Computed values

Compound	Space group	Case	Theory	Remark	Result
the gas-phase reaction Si(CH3)3(OCH3) + SiCl(OSiH3)3 → SiCl(CH3)3 + Si(OCH3)(OSiH3)3	-	second reactant: a molecular model of a chloride; surface modeled: silica	transition-state theory with Eckart tunneling on ωB97M-V//ωB97X-D3(BJ)	not checked against measurements; part of the path wasn't followed, so the barrier may be higher; a lower saddle may exist	log10 of the rate constant in cm³ molecule⁻¹ s⁻¹ (100 °C, high-pressure limit) -30.7; log10 of the rate constant in cm³ molecule⁻¹ s⁻¹ (200 °C, high-pressure limit) -27.8; log10 of the rate constant in cm³ molecule⁻¹ s⁻¹ (300 °C, high-pressure limit) -25.8; log10 of the rate constant in cm³ molecule⁻¹ s⁻¹ (400 °C, high-pressure limit) -24.4
wurtzite GaN	P63mc	Mg on Ga's site next to a vacancy of Ga, net spin 0 μB at charge 0 and 1 μB at charge -1, in a metastable form at charge -1	HSE06	-	transition level above valence band (0/-1) 1.90 eV; transition level below conduction band (0/-1) 1.32 eV
hydroxylated α-Al2O3(0001) surface with 15.3 bridging OH groups per nm²	-	C atom (bonded to 3 H and C; one of 5 alike) of intact adsorbed Ta(OEt)5, surface coverage 0.73 nm⁻²	r²SCAN ΔSCF on r²SCAN+rVV10 geometries	not checked against measurements	core-level C 1s binding-energy shift (relative to C bonded to 3 H and C in gaseous Ta(OEt)5) -0.88 eV; initial-state part of the C 1s shift (relative to C bonded to 3 H and C in gaseous Ta(OEt)5) -0.09 eV; final-state (screening) part of the C 1s shift (relative to C bonded to 3 H and C in gaseous Ta(OEt)5) -0.79 eV
polar orthorhombic (Pca21) HfO2 with Ca on 3.12% of the cation sites and W on 3.12% of the cation sites	-	stress-free, one quasi-random Hf30CaWO64 cell, uniform polarization reversal through the tetragonal structure	PBEsol	not checked against measurements	energy of the reversed state relative to the start, with the dopants left in place -3.0 meV per formula unit; spontaneous polarization (half the charge switched along c) 53.7 μC/cm²
amorphous In-Ga mixed oxide with a molar In-to-Ga ratio of 2:1	-	interstitial H (charge +1)	r2SCAN	not checked against measurements; a learned potential made the glass; without the cell's charged background, about 0.2 eV higher per unit of positive charge; with the core hole its sign may differ; some sites include a lasting rearrangement of the glass	initial-state O 1s binding-energy shift (averaged over the O other than a hydroxyl's within 4 Å of the defect, relative to the same atoms without it, mean over 33 sites) 0.08 eV; initial-state O 1s binding-energy shift (averaged over the O other than a hydroxyl's within 4 Å of the defect, relative to the same atoms without it, lowest of 33 sites) -0.10 eV; initial-state O 1s binding-energy shift (averaged over the O other than a hydroxyl's within 4 Å of the defect, relative to the same atoms without it, highest of 33 sites) 0.22 eV
monoclinic Ga2O3	-	Be_Ga-Ge_Ga pair, charge +1, spin 1/2, on the Ga site with 4 O at a mean 1.84 Å and the Ga site with 4 O at a mean 1.84 Å, about C1 symmetry, nucleus: Ge with 4 O at 1.76 to 1.78 Å, part of the defect, 3.35 Å from the atom with the most spin	r²SCAN on HSE06 geometries	-	quadrupole coupling eQVzz/h of ⁷³Ge -26.6 MHz; net spin on the atom (in its Voronoi cell) 0.000 electrons
the reaction Ni(CH2CHCH2)(Cp)* → Ni(cyclo[CCHCHCHCH])(CH2CHCH2)* + H* on Al/Ni-terminated NiAl(110) precovered with 4.3 C2H5 per nm²	-	0.94 nm² cell	harmonic transition-state theory on RPBE//rev-vdW-DF2	the layer rearranges into a higher form than its reference, and a lower one may exist; may be too fast, as any rise to the separated fragments isn't counted; the reactant is unbound in this method, so this means little	log10 of the forward rate constant in s⁻¹ (200 °C) -8.1; log10 of the forward rate constant in s⁻¹ (300 °C) -4.6; log10 of the forward rate constant in s⁻¹ (400 °C) -2.2
wurtzite AlN	P63mc	Hf on Al's site next to Si on Al's site, in its lowest form at each charge	r2SCAN	its two charges lie on unlike sites or axes; not checked against measurements	transition level above valence band (0/-1) 4.32 eV; pressure coefficient of the transition level's height above the valence band (0/-1) 26 meV/GPa; pressure coefficient of the transition level's depth below the conduction band (0/-1) 16 meV/GPa
4H-SiC	P63mc	C on Si's site next to Cl on C's site, 4H polytype, charge +2, spin 1/2, on the hexagonal site of Si and the quasi-cubic site of C, about Cs symmetry, nucleus: Si with 4 C at 1.87 to 1.91 Å, 2.61 Å from the atom with the most spin, mean of 2 alike	PBEsol on HSE06 geometries	the isotropic part lacks core polarization	isotropic ²⁹Si hyperfine coupling a -49.5 MHz; axial ²⁹Si hyperfine coupling b (A∥ = a + 2b) -3.06 MHz
sinoite (Si2N2O)	-	Cu hopping between interstitial positions, path: the lowest for long-range travel along one line, charge 0	HSE06	the supercell may bias an open shell's anisotropy; not checked against measurements	slope of the migration barrier with tensile biaxial strain in the (001) plane -49 meV/%; slope of the migration barrier with tensile strain under uniaxial stress along [100] -7 meV/%
subsurface O migration toward the (111) surface of Pt	-	O coverage 10.6 atoms/nm² (5 per cell), most weakly bound atom moving from its most stable subsurface site (depth ≤ 2.15 Å) to its most stable surface site, the rest staying adsorbed	r²SCAN+rVV10 + harmonic transition-state theory on rescaled rev-vdW-DF2 geometries and vibrations	not checked against measurements; the layer reconstructs the surface, and other reconstructions may be lower	log10 of the rate constant in s⁻¹ (200 °C) 2.0; log10 of the rate constant in s⁻¹ (300 °C) 4.0; log10 of the rate constant in s⁻¹ (400 °C) 5.4
amorphous In-Ga-Zn-O (In:Ga:Zn = 1:3:6)	-	Ga atom (neighbours O at 1.80, 1.82 and 1.84 Å; nearest metal Zn at 2.66 Å; 2.26 Å from the defect) at an O vacancy holding one H (charge 0; as H on metal; the missing O was bonded to 2 Ga and 1 Zn; nearest metals Ga at 1.7 Å, Zn at 2.0 Å, Ga at 2.3 Å, Zn at 3.2 Å and Ga at 3.3 Å)	r2SCAN	not checked against measurements; a learned potential made the glass; this method's Ga and In couplings were 30 to 70% too small in two measured radicals; the isotropic part lacks core polarization; this form is never the stable one in HSE06	isotropic ⁶⁹Ga hyperfine coupling 633 MHz; principal ⁶⁹Ga hyperfine value (smallest in size) 576 MHz; principal ⁶⁹Ga hyperfine value (middle in size) 581 MHz; principal ⁶⁹Ga hyperfine value (largest in size) 743 MHz
the reaction Mo(NH)(PF3)4* → Mo(PF3)4* + NH* on Mo/N-terminated β-Mo2N(001)	-	-	rev-vdW-DF2	this method puts whole depositions too far uphill; a bond is so stretched that an adsorbate may be little more than its pieces	reaction energy (each species adsorbed separately) -0.32 eV
one Ta adatom on freestanding perfect 1H-WSe2 monolayer with the in-plane lattice expanded by 2% biaxially	-	TS for passing through the sheet	r²SCAN+rVV10	the spin state depends on the k-mesh; the top is a crossing of two electronic states	Hirshfeld moment of Ta 2.21 μB; net spin moment 3 μB
interstitial H in the near-interface region of the Al2SiO5/GaN(0001) system	-	2.8 Å inside the amorphous Al2SiO5 from interface 2, where it meets the N face (000-1) of GaN, charge +1 geometry bonded to 1 O, charge -1 geometry bonded to 1 Al	TASK	one site in one model; a metastable level in HSE06; the same calculation in HSE06 missed its lab check	transition level above valence band of GaN (0/-1) 0.90 eV
TaN	P-62m	vacancy-mediated vanadium diffusion, substituting for Ta, as a complex with a vacant Ta site	PBEsol on r²SCAN geometries	the same calculation in r2SCAN missed its lab check; may not be converged with the cell's size	activation energy of diffusion at a fixed vacancy concentration 4.05 eV